Calculated properties

the aqueous conversion of [Zr(C5H8NO2)(OH)3(H2O)] (distorted octahedral, singlet, ligand bound by 1 amine N and 1 carboxyl O) to [Zr(C5H8NO2)(OH)3(H2O)2] (pentagonal bipyramidal, singlet, ligand bound by 1 amine N and 1 carboxyl O), balanced by liquid water; ligand, in any protonation state: L-prolinate / r2SCAN-D4/SMD//B3LYP-D4 with no outer waters (remark: not checked against measurements) / standard-state Gibbs free energy change (25 °C): 25.4 kJ/mol
aqueous conversion of [La(H2PO4)2(H2O)7]⁺ (tricapped trigonal prismatic, singlet, ligand bound by 2 phosphoryl O, protonated at phosphoryl O ×4) to [La(H2PO4)2(H2O)5]⁺ (dodecahedral, singlet, ligand bound by 3 phosphoryl O, protonated at phosphoryl O ×4), balanced by liquid water; ligand, in any protonation state: phosphate / PBE0-D3(BJ)/SMD//B3LYP-D4 with no outer waters (remark: not checked against measurements) / standard-state Gibbs free energy change (25 °C): -9.8 kJ/mol
the aqueous conversion of [Ti(C6H4O2)(H2O)4]⁺ (octahedral, doublet, ligand bound by 2 phenolic O) to [Ti(C6H5O2)(OH)(H2O)3]⁺ (octahedral, doublet, ligand bound by 1 phenolic O and 1 phenolic OH, protonated at coordinated phenolic O), balanced by liquid water; ligand, in any protonation state: catecholate / r2SCAN-D4/SMD//B3LYP-D4 with no outer waters (remark: not checked against measurements) / standard-state Gibbs free energy change (25 °C): 13.0 kJ/mol
aqueous conversion of [Ru(C2H3O2)(OH)(H2O)4] (octahedral, singlet, ligand bound by 1 carboxyl O) to [Ru(C2H3O2)(OH)(H2O)3] (octahedral, singlet, ligand bound by 2 carboxyl O), balanced by liquid water; ligand, in any protonation state: acetate / LC-ωPBE-D3(BJ)/SMD//B3LYP-D4 with no outer waters (remark: not checked against measurements) / standard-state Gibbs free energy change (25 °C): 11.7 kJ/mol
aqueous conversion of [Mn(CH2N5)(OH)(H2O)4] (distorted octahedral, sextet, ligand bound by 1 ring N) to [Mn(CH2N5)(OH)(H2O)3] (trigonal bipyramidal, sextet, ligand bound by 1 ring N), balanced by liquid water; ligand, in any protonation state: 5-aminotetrazolate / ωB97M-V/SMD//B3LYP-D4 with no outer waters (remark: not checked against measurements) / standard-state Gibbs free energy change (25 °C): -8.6 kJ/mol
aqueous conversion of [Ga(C6H15NO3)(H2O)5]³⁺ (octahedral, singlet, ligand bound by 1 alcohol O, protonated at alcohol O ×2 and amine N) to [Ga(C6H16NO3)(OH)(H2O)4]³⁺ (octahedral, singlet, ligand bound by 1 alcohol OH, protonated at alcohol O ×2, amine N and coordinated alcohol O), balanced by liquid water; ligand, in any protonation state: triethanolamine / ωB97M-V/SMD//B3LYP-D4 with 12 explicit outer waters and a learned potential's vibrations (remark: not checked against measurements; unsure by about 10 kJ/mol) / standard-state Gibbs free energy change (25 °C): 25.0 kJ/mol
aqueous conversion of [Zr(C4H4O5)(OH)2(H2O)2] (distorted pentagonal bipyramidal, singlet, ligand bound by 1 alcohol OH and 2 carboxyl O, protonated at coordinated alcohol O) to [Zr(C4H4O5)(OH)2(H2O)] (octahedral, singlet, ligand bound by 1 alcohol OH and 2 carboxyl O, protonated at coordinated alcohol O), balanced by liquid water; ligand, in any protonation state: L-malate / r2SCAN-D4/SMD//B3LYP-D4 with no outer waters (remark: not checked against measurements) / standard-state Gibbs free energy change (25 °C): 1.1 kJ/mol
aqueous conversion of [As(H2SiO4)(OH)2]⁻ (trigonal pyramidal, singlet, ligand bound by 1 O, protonated at O ×2) to [AsO(H3SiO4)(OH)]⁻ (trigonal pyramidal, singlet, ligand bound by 1 O, protonated at O ×3), balanced by liquid water; ligand, in any protonation state: silicate / ωB97M-V/SMD//B3LYP-D4 with 12 explicit outer waters and a learned potential's vibrations (remark: not checked against measurements; unsure by about 10 kJ/mol) / standard-state Gibbs free energy change (25 °C): 13.0 kJ/mol